First-principles data

Task: estimate the HSE06 result for MnIrCoPb (space group F-43m) (in the unit cell of MnIrCoGe).
Answer: magnetization M 1.3 μB/atom

Task: estimate the revTPSS result for Bi2RuAlO6 (space group R-3) ((0001) in-plane biaxial strain of +1.5%).
Answer: magnetization M 0.1 μB/atom

Task: estimate the rev-vdW-DF2 result for LuMn2Sn2 (space group I4/mmm) (remark: not the ground state).
Answer: magnetization M 0.0 μB/atom

Task: estimate the BEEF-vdW result for Co3Pt2 (space group P-3m1) (in the unit cell of Co3Ni2).
Answer: magnetization M 1.0 μB/atom

Q: What does PBEsol give for MnAuLi (space group I4mm) (in the unit cell of MnAuAg)?
A: The magnetization M is 1.4 μB/atom.

Q: What does rVV10 give for Ru2Co2Ag (space group I4mm) (in the unit cell of Ru2Co2Cu)?
A: The magnetization M is 0.1 μB/atom.

Q: What does mBEEF give for LaMnPtGe2 (space group I-4m2) ((001) plane strained biaxially by -3%, remaining dimensions unchanged)?
A: The magnetization M is 0.0 μB/atom.

Q: What does mBEEF give for Co5Au (space group Cmmm)?
A: The magnetization M is 1.5 μB/atom.

Q: What does r2SCAN give for MnNi3Ga2 (space group P-3m1) (parallel spin configuration)?
A: The magnetization M is 0.8 μB/atom.

Task: estimate the BEEF-vdW result for Co3Ga (space group Fm-3m).
Answer: magnetization M 1.0 μB/atom

Q: What does r2SCAN give for FePtPd3Ir3 (space group Pmm2) (in the unit cell of FePtPd3Ni3)?
A: The magnetization M is 0.5 μB/atom.

Q: What does PBEsol give for CrAu4 (space group I4/m) (remark: doubtful)?
A: The magnetization M is 0.7 μB/atom.

Task: estimate the PBEsol result for SmCoSi (space group P4/nmm) (6 GPa).
Answer: magnetization M 2.0 μB/atom

Q: What does mBEEF give for MnIr3Al2 (space group P-3m1)?
A: The magnetization M is 0.7 μB/atom.

Q: What does B1WC give for manganese(II) oxide (MnO) (space group Cm) (8 GPa)?
A: The magnetization M is 0.0 μB/atom.

Q: What does r2SCAN give for NpOSe (space group P4/nmm) (remark: doubtful: the cells may be in different spin or electronic states, so their differences needn't come from the stated change)?
A: The magnetization M is 1.0 μB/atom.

Task: estimate the r2SCAN result for Mn2Pd3Ag4Au2 (space group C2/m) (FM).
Answer: magnetization M 0.8 μB/atom

Task: estimate the MS-B86bl result for Ta2Mn3Al (space group Cmmm).
Answer: magnetization M 0.3 μB/atom

Task: estimate the AM05 result for YFe4Cu3O12 (space group Im-3) (spin arrangement: tetrahedral).
Answer: magnetization M 0.0 μB/atom

Q: What does r2SCAN give for FeCoPd4Ni5 (space group Cm) ((001) in-plane biaxial strain of -3%)?
A: The magnetization M is 0.9 μB/atom.

Task: estimate the r2SCAN result for Ru2Co5Ni (space group I4/mmm).
Answer: magnetization M 1.6 μB/atom

Q: What does PBEsol give for Fe3Co3Pd2 (space group Fmmm)?
A: The magnetization M is 1.7 μB/atom.

Task: estimate the TASK result for HfCuF6 (space group R-3).
Answer: magnetization M 0.1 μB/atom

Task: estimate the OFR2 result for FeCo3Zn4 (space group P4/mmm).
Answer: magnetization M 0.7 μB/atom

Q: What does HSEsol give for GdAlH6 (space group R-3m)?
A: The magnetization M is 0.9 μB/atom.

Task: estimate the PBEsol result for VW3O8 (space group Immm) (uniaxial strain ∥ [001]: -3.6%).
Answer: magnetization M 0.1 μB/atom

Q: What does r2SCAN+SOC give for Sr3Cu2Fe2O5Se2 (space group I4/mmm)?
A: The magnetization M is 0.7 μB/atom.

Task: estimate the r2SCAN result for copper pyroarsenate (Cu2As2O7) (space group C2/m).
Answer: magnetization M 0.2 μB/atom

Q: What does r2SCAN give for Fe2NiAl2B2 (space group Cmmm)?
A: The magnetization M is 0.4 μB/atom.

Task: estimate the HSE06 result for FeNiMn2O6 (space group R3) (remark: not the ground state).
Answer: magnetization M 1.2 μB/atom

Q: What does HSE06 give for CdMn3Se2Te2 (space group R3m) (remark: not the ground state)?
A: The magnetization M is 1.9 μB/atom.

Task: estimate the PBEsol result for gadolinium ditelluride (GdTe2) (space group P4/nmm) (under uniaxial strain of +2% in the [001] direction, other dimensions fixed).
Answer: magnetization M 2.3 μB/atom